Relaxed structures from a DFT study of interstitial O at the Frank partial of vacancy type in Si (Fd-3m)

They can include metastable forms and reference structures, such as a clean host or a free molecule. Learned potentials proposed many of the starting structures, and made any amorphous part.

The defect in the dipole's cell (OSi616), relaxed in r2SCAN:
617
Lattice="21.269 -20.057 -2.2998 19.0102 20.057 1.6686 0 0 15.3992" pbc="T T T"
Si 31.871 -7.075 -0.551
Si 34.039 -6.048 -0.585
Si 34.049 -3.649 -0.61
Si 29.592 -3.455 -0.558
Si 36.283 -2.786 -0.622
O 29.409 -1.821 -0.519
Si 22.995 -13.393 -0.36
Si 23.02 -11.045 -0.364
Si 29.717 -10.606 -0.445
Si 25.246 -10.188 -0.392
Si 25.264 -7.84 -0.39
Si 20.741 -7.293 -0.355
Si 27.449 -6.883 -0.429
Si 20.733 -4.987 -0.35
Si 27.467 -4.543 -0.408
Si 22.933 -4.211 -0.359
Si 18.596 -1.136 -0.364
Si 18.441 -17.277 -0.341
Si 20.713 -16.526 -0.348
Si 20.741 -14.177 -0.341
Si 16.197 -13.307 -0.304
Si 16.207 -10.949 -0.295
Si 18.488 -10.334 -0.329
Si 18.502 -8.017 -0.335
Si 14.02 -6.881 -0.293
Si 14.037 -4.548 -0.328
Si 16.342 -4.17 -0.342
Si 22.762 -1.931 -0.291
Si 11.761 -9.713 -0.196
Si 11.73 -7.326 -0.164
Si 24.871 -1.108 -0.221
Si 7.36 -6.054 -0.085
Si 24.797 1.156 -0.106
Si 7.393 -3.636 -0.043
Si 9.663 -2.888 -0.048
Si 2.821 -0.382 0.042
Si 27.059 1.423 0.049
Si 7.313 0.436 0.13
Si 9.548 -0.351 0.241
Si 30.758 0.514 1.102
Si 32.954 -0.408 1.187
Si 32.902 -2.866 1.307
Si 13.18 -1.37 1.278
Si 39.706 -0.379 1.302
Si 37.46 0.396 1.278
Si 30.742 -6.403 1.403
Si 30.773 -4.006 1.375
Si 15.457 -1.139 1.435
Si 30.641 2.985 1.394
Si 32.91 3.691 1.368
Si 32.936 6.099 1.406
Si 26.371 -13.264 1.54
Si 26.396 -10.891 1.529
Si 28.58 -9.903 1.493
Si 28.611 -7.521 1.49
Si 24.12 -7.142 1.544
Si 26.311 -3.876 1.534
Si 15.427 1.126 1.533
Si 28.553 7.357 1.484
Si 28.523 9.743 1.516
Si 21.864 -17.288 1.575
Si 24.122 -16.492 1.569
Si 17.322 -14.121 1.613
Si 24.142 -14.13 1.562
Si 19.599 -13.422 1.59
Si 19.625 -11.083 1.592
Si 21.878 -10.317 1.567
Si 15.113 -10.091 1.638
Si 21.895 -7.984 1.567
Si 15.109 -7.748 1.626
Si 17.399 -7.24 1.593
Si 17.42 -4.943 1.583
Si 24.119 -4.813 1.559
Si 19.638 -4.225 1.578
Si 12.967 -3.657 1.595
Si 19.611 -1.919 1.569
Si 21.753 -1.147 1.63
Si 17.534 1.949 1.608
Si 26.247 4.584 1.649
Si 26.263 6.915 1.615
Si 21.8 10.359 1.649
Si 24.081 10.982 1.615
Si 24.095 13.343 1.624
Si 12.839 -10.641 1.711
Si 26.068 -1.583 1.707
Si 21.678 1.153 1.689
Si 17.356 4.228 1.681
Si 23.944 4.191 1.662
Si 12.774 4.418 1.74
Si 19.556 5.007 1.671
Si 19.546 7.314 1.677
Si 14.992 7.807 1.715
Si 21.785 8.041 1.656
Si 15.024 10.166 1.716
Si 17.251 11.043 1.686
Si 17.281 13.396 1.682
Si 19.536 14.187 1.661
Si 19.565 16.538 1.667
Si 21.838 17.292 1.66
Si 8.415 -6.997 1.823
Si 10.659 -6.37 1.786
Si 10.663 -3.951 1.835
Si 23.815 1.922 1.798
Si 12.804 6.794 1.755
Si 10.571 10.582 1.769
Si 3.978 -3.551 1.909
Si 6.249 -2.803 1.899
Si 3.997 2.799 1.944
Si 10.694 3.141 1.933
Si 6.232 3.657 1.935
Si 6.242 6.051 1.911
Si 8.421 7.048 1.879
Si 6.197 -0.39 2.029
Si 27.672 0.13 2.005
Si 3.96 0.406 1.979
Si 10.566 0.676 2.223
Si 29.721 -0.652 2.901
Si 12.604 -0.123 3.145
Si 34.085 0.407 3.136
Si 34.047 -3.647 3.234
Si 29.599 -3.145 3.224
Si 36.283 -2.788 3.228
Si 36.32 -0.393 3.189
Si 31.88 -7.096 3.322
Si 34.039 -6.049 3.264
Si 34.036 2.825 3.272
Si 36.305 3.571 3.261
Si 31.871 7.03 3.348
Si 29.719 -10.612 3.412
Si 27.481 -6.8 3.421
Si 27.515 -4.419 3.433
Si 16.454 -1.901 3.381
Si 29.619 4.003 3.351
Si 29.624 6.412 3.39
Si 18.443 -17.276 3.51
Si 20.716 -16.523 3.503
Si 20.744 -14.173 3.51
Si 23 -13.384 3.49
Si 16.187 -13.321 3.546
Si 23.03 -11.032 3.487
Si 18.482 -10.341 3.522
Si 25.258 -10.162 3.459
Si 18.497 -8.023 3.515
Si 25.29 -7.802 3.46
Si 20.735 -7.298 3.496
Si 20.727 -4.992 3.501
Si 14.037 -4.548 3.522
Si 16.342 -4.17 3.508
Si 22.927 -4.216 3.493
Si 18.596 -1.136 3.485
Si 18.533 1.163 3.539
Si 14.217 1.581 3.452
Si 25.174 7.779 3.544
Si 25.172 10.122 3.532
Si 27.446 10.672 3.459
Si 16.2 -10.959 3.555
Si 14.02 -6.881 3.557
Si 22.752 -1.935 3.561
Si 24.862 -1.119 3.629
Si 20.672 1.938 3.604
Si 27.317 3.679 3.568
Si 13.973 3.866 3.64
Si 20.649 4.244 3.592
Si 16.161 4.82 3.615
Si 22.867 4.965 3.586
Si 16.158 7.147 3.632
Si 22.886 7.263 3.578
Si 18.384 7.997 3.606
Si 18.403 10.329 3.606
Si 13.883 10.884 3.647
Si 20.656 11.1 3.579
Si 13.91 13.262 3.636
Si 20.683 13.439 3.581
Si 16.137 14.137 3.611
Si 22.959 14.143 3.556
Si 16.158 16.501 3.603
Si 18.415 17.3 3.595
Si 11.761 -9.713 3.654
Si 11.73 -7.326 3.686
Si 24.831 1.148 3.728
Si 11.669 7.485 3.694
Si 11.707 9.873 3.691
Si 7.36 -6.053 3.764
Si 7.393 -3.636 3.806
Si 9.663 -2.887 3.802
Si 9.562 6.317 3.803
Si 2.821 -0.382 3.892
Si 0.575 0.392 3.867
Si 27.111 1.386 3.872
Si 7.368 2.872 3.864
Si 9.55 3.887 3.852
Si 7.314 0.437 3.98
Si 9.548 -0.351 4.091
Si 30.726 0.36 4.908
Si 32.965 -0.422 5.033
Si 13.18 -1.37 5.128
Si 37.458 0.396 5.126
Si 30.723 -6.322 5.222
Si 30.734 -3.883 5.167
Si 32.913 -2.862 5.156
Si 39.705 -0.379 5.152
Si 30.619 2.908 5.216
Si 32.889 3.657 5.213
Si 28.58 -9.883 5.338
Si 28.617 -7.492 5.333
Si 15.459 -1.139 5.286
Si 32.922 6.077 5.255
Si 28.552 7.361 5.337
Si 21.866 -17.287 5.425
Si 24.124 -16.489 5.419
Si 24.145 -14.126 5.412
Si 19.599 -13.422 5.439
Si 26.373 -13.257 5.389
Si 19.625 -11.083 5.441
Si 26.4 -10.881 5.378
Si 21.879 -10.314 5.416
Si 21.898 -7.982 5.416
Si 17.397 -7.242 5.443
Si 24.125 -7.136 5.391
Si 17.418 -4.944 5.434
Si 24.125 -4.808 5.406
Si 19.636 -4.226 5.429
Si 26.316 -3.857 5.381
Si 12.967 -3.657 5.445
Si 19.608 -1.92 5.42
Si 15.422 1.126 5.382
Si 28.522 9.746 5.368
Si 17.321 -14.123 5.462
Si 15.11 -10.095 5.488
Si 15.107 -7.75 5.476
Si 21.749 -1.148 5.483
Si 21.694 1.152 5.531
Si 17.527 1.95 5.457
Si 17.356 4.229 5.53
Si 23.944 4.186 5.509
Si 26.248 4.571 5.491
Si 19.555 5.008 5.519
Si 26.264 6.906 5.46
Si 19.545 7.314 5.526
Si 21.783 8.042 5.504
Si 21.8 10.361 5.498
Si 17.252 11.043 5.536
Si 24.08 10.985 5.463
Si 24.095 13.345 5.473
Si 17.281 13.396 5.532
Si 19.536 14.187 5.511
Si 19.565 16.538 5.518
Si 21.838 17.292 5.51
Si 12.837 -10.646 5.56
Si 10.659 -6.369 5.636
Si 26.068 -1.569 5.562
Si 23.837 1.915 5.632
Si 12.775 4.417 5.591
Si 12.804 6.794 5.607
Si 14.992 7.806 5.565
Si 15.024 10.166 5.567
Si 10.577 10.568 5.634
Si 8.414 -6.995 5.673
Si 10.663 -3.951 5.685
Si 6.249 -2.803 5.748
Si 8.422 7.044 5.733
Si 3.978 -3.552 5.759
Si 3.961 0.406 5.829
Si 3.997 2.798 5.794
Si 10.694 3.141 5.784
Si 6.233 3.656 5.786
Si 6.243 6.049 5.763
Si 6.198 -0.391 5.879
Si 27.681 0.139 5.86
Si 10.566 0.676 6.073
Si 29.716 -0.668 6.784
Si 36.319 -0.393 7.038
Si 12.604 -0.123 6.995
Si 34.081 0.406 6.987
Si 31.861 -7.051 7.148
Si 34.038 -6.046 7.112
Si 34.048 -3.65 7.085
Si 29.591 -3.137 7.088
Si 36.283 -2.787 7.077
Si 34.032 2.821 7.12
Si 36.303 3.57 7.109
Si 16.456 -1.901 7.232
Si 29.621 3.975 7.181
Si 29.624 6.396 7.232
Si 31.868 7.023 7.196
Si 23.001 -13.382 7.339
Si 23.031 -11.03 7.336
Si 29.717 -10.599 7.256
Si 25.259 -10.157 7.308
Si 25.292 -7.797 7.308
Si 20.738 -7.296 7.345
Si 27.482 -6.792 7.269
Si 27.511 -4.412 7.284
Si 22.932 -4.213 7.342
Si 18.598 -1.136 7.338
Si 14.218 1.58 7.304
Si 27.445 10.676 7.309
Si 18.445 -17.276 7.357
Si 20.717 -16.522 7.351
Si 20.745 -14.172 7.358
Si 16.187 -13.321 7.396
Si 16.201 -10.958 7.405
Si 18.483 -10.34 7.371
Si 18.499 -8.021 7.365
Si 14.019 -6.881 7.406
Si 20.731 -4.99 7.35
Si 14.036 -4.548 7.372
Si 16.342 -4.17 7.358
Si 22.756 -1.933 7.412
Si 18.533 1.163 7.383
Si 20.672 1.938 7.441
Si 27.316 3.681 7.417
Si 20.648 4.244 7.44
Si 22.865 4.964 7.432
Si 22.885 7.263 7.424
Si 25.172 7.781 7.386
Si 25.171 10.123 7.378
Si 20.657 11.1 7.429
Si 20.683 13.439 7.431
Si 22.96 14.143 7.407
Si 18.416 17.301 7.445
Si 11.761 -9.713 7.502
Si 11.73 -7.326 7.535
Si 24.864 -1.112 7.486
Si 13.974 3.865 7.491
Si 16.161 4.82 7.465
Si 16.159 7.147 7.482
Si 11.672 7.48 7.549
Si 18.385 7.996 7.456
Si 11.712 9.866 7.55
Si 18.403 10.329 7.456
Si 13.884 10.885 7.498
Si 13.911 13.264 7.486
Si 16.138 14.137 7.461
Si 16.158 16.501 7.452
Si 7.359 -6.053 7.614
Si 24.831 1.154 7.579
Si 7.393 -3.636 7.656
Si 9.663 -2.888 7.652
Si 2.823 -0.382 7.741
Si 0.578 0.393 7.715
Si 27.109 1.39 7.728
Si 7.368 2.871 7.715
Si 9.55 3.886 7.704
Si 9.564 6.315 7.656
Si 7.314 0.436 7.83
Si 9.549 -0.352 7.941
Si 30.73 0.361 8.77
Si 32.968 -0.424 8.888
Si 30.733 -3.88 9.026
Si 32.914 -2.863 9.008
Si 13.18 -1.37 8.977
Si 39.709 -0.379 8.999
Si 37.465 0.397 8.972
Si 30.722 -6.317 9.076
Si 15.457 -1.139 9.135
Si 30.619 2.909 9.063
Si 32.889 3.656 9.063
Si 32.923 6.076 9.104
Si 26.373 -13.256 9.238
Si 26.4 -10.879 9.227
Si 28.58 -9.88 9.186
Si 28.616 -7.488 9.182
Si 24.127 -7.132 9.241
Si 26.317 -3.851 9.235
Si 15.428 1.126 9.232
Si 28.552 7.36 9.179
Si 28.523 9.746 9.214
Si 21.865 -17.286 9.274
Si 24.123 -16.489 9.268
Si 17.323 -14.121 9.311
Si 24.145 -14.125 9.261
Si 19.6 -13.42 9.288
Si 19.627 -11.081 9.29
Si 21.881 -10.312 9.265
Si 15.112 -10.092 9.337
Si 21.901 -7.979 9.265
Si 15.109 -7.748 9.325
Si 17.399 -7.24 9.292
Si 17.421 -4.943 9.283
Si 24.127 -4.804 9.257
Si 19.639 -4.225 9.279
Si 12.967 -3.657 9.295
Si 19.614 -1.919 9.272
Si 21.758 -1.147 9.336
Si 17.535 1.949 9.306
Si 26.241 4.592 9.329
Si 26.26 6.92 9.303
Si 21.8 10.359 9.348
Si 24.081 10.982 9.313
Si 24.095 13.343 9.323
Si 12.839 -10.641 9.409
Si 26.076 -1.561 9.418
Si 21.677 1.153 9.373
Si 17.357 4.228 9.38
Si 23.94 4.192 9.358
Si 12.777 4.413 9.442
Si 19.556 5.007 9.369
Si 19.547 7.313 9.376
Si 14.993 7.806 9.415
Si 21.785 8.041 9.354
Si 15.026 10.166 9.416
Si 17.253 11.043 9.386
Si 17.282 13.395 9.382
Si 19.537 14.187 9.361
Si 19.566 16.537 9.367
Si 21.839 17.292 9.36
Si 8.414 -6.997 9.522
Si 10.659 -6.37 9.485
Si 10.663 -3.952 9.535
Si 23.813 1.922 9.469
Si 12.808 6.788 9.458
Si 10.567 10.597 9.471
Si 3.978 -3.552 9.609
Si 6.249 -2.804 9.599
Si 3.998 2.8 9.644
Si 10.695 3.138 9.634
Si 6.233 3.659 9.636
Si 6.243 6.053 9.611
Si 8.422 7.053 9.579
Si 6.197 -0.391 9.729
Si 27.683 0.155 9.719
Si 3.961 0.407 9.679
Si 10.567 0.675 9.924
Si 29.715 -0.651 10.652
Si 12.605 -0.123 10.845
Si 34.099 0.403 10.832
Si 34.049 -3.65 10.936
Si 36.285 -2.788 10.926
Si 36.331 -0.394 10.884
Si 31.868 -7.073 10.988
Si 34.039 -6.048 10.962
Si 29.591 -3.135 10.951
Si 34.038 2.821 10.968
Si 36.307 3.571 10.957
Si 29.619 3.997 11.02
Si 31.871 7.029 11.044
Si 29.719 -10.607 11.1
Si 27.481 -6.794 11.12
Si 27.512 -4.412 11.136
Si 16.454 -1.901 11.08
Si 29.625 6.409 11.077
Si 18.442 -17.275 11.208
Si 20.716 -16.522 11.202
Si 20.745 -14.171 11.208
Si 23.001 -13.383 11.189
Si 16.195 -13.312 11.244
Si 23.031 -11.03 11.185
Si 18.486 -10.336 11.22
Si 25.259 -10.158 11.157
Si 18.501 -8.018 11.214
Si 25.291 -7.798 11.158
Si 20.74 -7.294 11.194
Si 20.733 -4.987 11.2
Si 14.037 -4.547 11.221
Si 16.343 -4.17 11.207
Si 22.934 -4.211 11.193
Si 18.596 -1.135 11.185
Si 18.538 1.164 11.236
Si 14.221 1.579 11.153
Si 25.175 7.778 11.24
Si 25.172 10.121 11.23
Si 27.446 10.673 11.158
Si 16.206 -10.952 11.254
Si 14.02 -6.881 11.256
Si 22.771 -1.93 11.267
Si 20.679 1.938 11.297
Si 27.309 3.729 11.256
Si 13.976 3.863 11.341
Si 20.649 4.244 11.291
Si 16.162 4.819 11.315
Si 22.866 4.965 11.285
Si 16.16 7.147 11.332
Si 22.886 7.263 11.276
Si 18.386 7.996 11.306
Si 18.404 10.328 11.306
Si 13.884 10.886 11.346
Si 20.657 11.099 11.279
Si 13.91 13.264 11.334
Si 20.683 13.438 11.281
Si 16.137 14.137 11.31
Si 22.96 14.142 11.257
Si 16.159 16.501 11.301
Si 18.416 17.301 11.294
Si 11.762 -9.712 11.352
Si 11.73 -7.326 11.385
Si 24.883 -1.111 11.351
Si 24.792 1.158 11.413
Si 11.67 7.486 11.39
Si 11.708 9.874 11.384
Si 7.36 -6.054 11.464
Si 7.393 -3.636 11.506
Si 9.663 -2.888 11.502
Si 27.052 1.458 11.529
Si 9.564 6.316 11.501
Si 2.821 -0.381 11.591
Si 0.575 0.394 11.566
Si 7.368 2.872 11.563
Si 9.55 3.886 11.55
Si 7.314 0.436 11.679
Si 9.548 -0.352 11.791
Si 30.802 0.455 12.557
Si 32.992 -0.423 12.733
Si 13.18 -1.37 12.828
Si 37.46 0.397 12.826
Si 30.73 -6.363 12.917
Si 30.75 -3.94 12.856
Si 32.913 -2.87 12.86
Si 39.706 -0.379 12.852
Si 30.641 2.953 12.894
Si 32.906 3.678 12.908
Si 28.581 -9.897 13.031
Si 28.612 -7.513 13.027
Si 15.458 -1.14 12.985
Si 32.932 6.091 12.953
Si 28.553 7.359 13.031
Si 21.864 -17.288 13.124
Si 24.122 -16.491 13.118
Si 24.143 -14.129 13.11
Si 19.601 -13.419 13.138
Si 26.372 -13.263 13.086
Si 19.628 -11.079 13.14
Si 26.397 -10.888 13.075
Si 21.882 -10.311 13.114
Si 21.902 -7.977 13.114
Si 17.399 -7.24 13.142
Si 24.129 -7.129 13.09
Si 17.42 -4.943 13.133
Si 24.136 -4.795 13.108
Si 19.638 -4.224 13.128
Si 26.334 -3.842 13.093
Si 12.967 -3.657 13.145
Si 19.61 -1.919 13.119
Si 15.428 1.125 13.083
Si 28.523 9.745 13.065
Si 17.324 -14.118 13.162
Si 15.113 -10.091 13.187
Si 15.109 -7.748 13.175
Si 21.752 -1.146 13.181
Si 21.689 1.154 13.233
Si 17.534 1.949 13.157
Si 17.357 4.228 13.23
Si 23.943 4.192 13.211
Si 26.246 4.584 13.199
Si 19.557 5.007 13.22
Si 26.263 6.915 13.162
Si 19.547 7.313 13.226
Si 21.786 8.041 13.205
Si 21.801 10.359 13.199
Si 17.252 11.043 13.236
Si 24.081 10.982 13.164
Si 24.095 13.343 13.173
Si 17.281 13.396 13.232
Si 19.536 14.187 13.211
Si 19.565 16.538 13.217
Si 21.838 17.292 13.209
Si 12.839 -10.641 13.259
Si 10.659 -6.37 13.335
Si 26.124 -1.537 13.278
Si 23.828 1.922 13.335
Si 12.775 4.417 13.289
Si 12.804 6.794 13.303
Si 14.992 7.807 13.264
Si 15.024 10.167 13.265
Si 10.571 10.583 13.314
Si 8.415 -6.997 13.372
Si 10.663 -3.952 13.385
Si 6.249 -2.804 13.448
Si 8.422 7.047 13.426
Si 3.978 -3.552 13.459
Si 27.627 0.303 13.508
Si 3.96 0.406 13.528
Si 3.997 2.799 13.493
Si 10.694 3.141 13.482
Si 6.232 3.657 13.484
Si 6.243 6.05 13.459
Si 6.197 -0.391 13.578
Si 10.567 0.676 13.773
Si 29.696 -0.258 14.457
Si 36.322 -0.391 14.74
Si 12.605 -0.122 14.695
Si 34.088 0.411 14.692
Si 34.032 2.83 14.821
Si 36.304 3.573 14.809
Si 16.455 -1.901 14.931
Si 29.627 3.987 14.883
Si 29.626 6.403 14.93
Si 31.872 7.029 14.895
Si 14.22 1.581 15.002
Si 27.446 10.673 15.008
Si 18.537 1.164 15.086
Si 20.677 1.938 15.149
Si 27.319 3.699 15.129
Si 20.649 4.244 15.142
Si 22.866 4.964 15.136
Si 22.887 7.262 15.127
Si 25.174 7.779 15.094
Si 25.172 10.122 15.081
Si 20.657 11.1 15.129
Si 20.683 13.438 15.131
Si 22.96 14.142 15.106
Si 18.415 17.301 15.144
Si 13.974 3.866 15.19
Si 16.162 4.82 15.165
Si 16.159 7.147 15.181
Si 11.669 7.486 15.241
Si 18.385 7.996 15.156
Si 11.708 9.873 15.235
Si 18.403 10.329 15.156
Si 13.883 10.885 15.196
Si 13.909 13.264 15.185
Si 16.136 14.138 15.16
Si 16.158 16.501 15.152
Si 0.575 0.393 15.416
Si 7.367 2.872 15.413
Si 9.55 3.888 15.401
Si 9.562 6.317 15.351
